Calculated properties

Crystal; Symmetry; Case; Theory; Remark; Result
LiAsSe2; Cc; -; DFT (r2SCAN); -; "Li a-axis RMS displacement at 298 K 0.185 Å; Li rms displacement from equilibrium along b, ⟨u_b²⟩^(1/2), at 298 K 0.192 Å; √⟨u_c²⟩ of Li at 298 K 0.198 Å; As a-axis RMS displacement at 298 K 0.123 Å; As rms displacement from equilibrium along b, ⟨u_b²⟩^(1/2), at 298 K 0.115 Å; √⟨u_c²⟩ of As at 298 K 0.115 Å"
AuIn₃Sn; C2/m; -; DFT (r2SCAN); -; "principal EFG component Vzz at the Au site 3.58 ×10²¹ V/m²; asymmetry parameter η of the Au EFG tensor 0.20; modulus of the gold nuclear quadrupole coupling e²Qq/h 47.4 MHz; maximum gold nuclear quadrupole resonance (NQR) frequency 23.9 MHz"
CsTlHg₂Cl₆; C2/c; -; r²SCAN+rVV10; -; "principal EFG component Vzz at the Hg site -45.6 ×10²¹ V/m²; asymmetry parameter η of the Hg EFG tensor 0.14; modulus of the mercury nuclear quadrupole coupling e²Qq/h 426 MHz; maximum mercury nuclear quadrupole resonance (NQR) frequency 214 MHz"
CaZn3O4; Cm; interstitial Ca, in the growth that favours it most; r²SCAN with HSE06 band edges; further charges may be stable; energy of formation for net charge +1 with the electron chemical potential at the VBM -0.07 eV
Ti₃GeO₈; C222; F-for-O substitution (F(O)), Wyckoff position 8l (0.25, 0.46, 0.75), growth limit with the lowest defect formation energy; r²SCAN with HSE06 band edges; further charges may be stable; energy of formation for net charge 0 with the electron chemical potential at the VBM 0.60 eV
Rb₄RhO₄; I4/m; -; r²SCAN+SOC; -; "MCA constant 0.71 MJ/m³; MCA energy 0.95 meV per magnetic atom"
BaIrAgGe; P4/nmm; -; DFT (r2SCAN); -; "modulus of the iridium nuclear quadrupole coupling e²Qq/h 342 MHz; maximum iridium nuclear quadrupole resonance (NQR) frequency 171 MHz"
Zr2Ni2GaSb; I-42d; -; GW (G0W0 from r²SCAN); -; "calculated minimum vertical gap between the valence and conduction bands 0.80 eV; calculated E_gap with SO coupling 0.80 eV; calculated Eg^dir (with SOC) 0.80 eV"
BaIrSn₅; P4/mmm; 193Ir Mössbauer spectrum; DFT (r2SCAN); -; "nuclear quadrupole splitting of Ir 0.46 mm/s; principal EFG component Vzz at the Ir site 3.01 ×10²¹ V/m²; asymmetry parameter η of the Ir EFG tensor 0.00"
ordered Mg₀.₅Hg₀.₅Te; I4̄2d; Mn-for-Mg substitution (Mn(Mg)), growth conditions giving the lowest defect formation energy; r²SCAN+rVV10 with HSE06 band edges; -; defect formation energy E^f for a mid-gap Fermi level 0.04 eV
Ba₂Sn₂S₅; C2/m; -; r²SCAN+rVV10; -; daylight transmission at 10 nm thickness 55 %
V₂CSe₂; R3̄m; -; DFT (r2SCAN); The state that began with all its spins parallel has lost its moments, and lies 0.8 meV per spin above this order in r2SCAN+rVV10, which is far less than parallel spins do in the model. So its spins don't follow the model, and none of these values can be relied on; "Néel transition temperature 36 K; T_MFA 58 K; Weiss constant θ -85 K; magnon energy bandwidth 161 meV; spin-wave velocity along the fastest direction 100 km s⁻¹"
Ba₂FeO₄; I4/mmm; -; DFT (r2SCAN); -; site-averaged Fe spin moment (incl. induced contributions) 3.94 μ_B
Bi₂MnTiO₆; R3; -; r²SCAN+U; -; "1D u_rms(Bi) at 298 K 0.093 Å; 1D u_rms(Mn) at 298 K 0.090 Å; 1D u_rms(Ti) at 298 K 0.080 Å; 1D u_rms(O) at 298 K 0.099 Å"
TiV₂Cr₂; Cmcm; -; r²SCAN+SOC; -; "MCA constant 0.040 MJ/m³; MCA energy 0.0043 meV per magnetic atom"
nickel-hafnium-aluminum metallic glass (52 at.% Ni, 35 at.% Hf and 13 at.% Al); -; -; DFT (r2SCAN); "a learned potential made the glass; the density missed its lab check"; "E 95.186 GPa; mean coordination by solid-angle shells 12.023; mean bond length by solid-angle shells 2.786 Å"
Sc₂Mg₂Fe; I4/mmm; -; r²SCAN+SOC; -; "MCA constant -0.22 MJ/m³; MCA energy -0.14 meV per magnetic atom"
VCo₅Pt₆; Immm; -; r²SCAN+SOC; -; "MCA constant 2.64 MJ/m³; MCA energy 0.45 meV per magnetic atom; anisotropy field 9.2 T; dimensionless magnetic hardness (κ) 2.52; upper bound on (BH)_max 104 kJ/m³"
ordered Hf₀.₂₅Zr₀.₇₅; Imm2; -; DFT (r2SCAN); -; average Bader charge of Zr 0.17 e
Y₅Pd₂Au; I4/mcm; -; DFT (r2SCAN); -; "principal EFG component Vzz at the Au site 5.43 ×10²¹ V/m²; asymmetry parameter η of the Au EFG tensor 0.00"
10H-SiC; P3m1; electrons; r²SCAN+SOC; -; "S (900 K, doping 1e+18 cm⁻³) -644 μV/K; S (900 K, doping 1e+19 cm⁻³) -446 μV/K; S (900 K, doping 1e+20 cm⁻³) -252 μV/K; S (900 K, doping 1e+21 cm⁻³) -86 μV/K"
TiNiIr; P6₃/mmc; -; DFT (r2SCAN); -; "principal EFG component Vzz at the Ir site -22.2 ×10²¹ V/m²; asymmetry parameter η of the Ir EFG tensor 0.00; modulus of the iridium nuclear quadrupole coupling e²Qq/h 438 MHz; maximum iridium nuclear quadrupole resonance (NQR) frequency 219 MHz"
TiCoRuSi; F4̄3m; -; r²SCAN+SOC; -; "m_orb(Ru) for M ∥ c 0.003 μ_B; orbital magnetic moment of ruthenium with spins along the a axis 0.003 μ_B"
SrAu₂Sn₂; I4/mmm; 197Au Mössbauer spectrum; DFT (r2SCAN); -; "nuclear quadrupole splitting of Au -0.64 mm/s; principal EFG component Vzz at the Au site -5.99 ×10²¹ V/m²; asymmetry parameter η of the Au EFG tensor 0.00"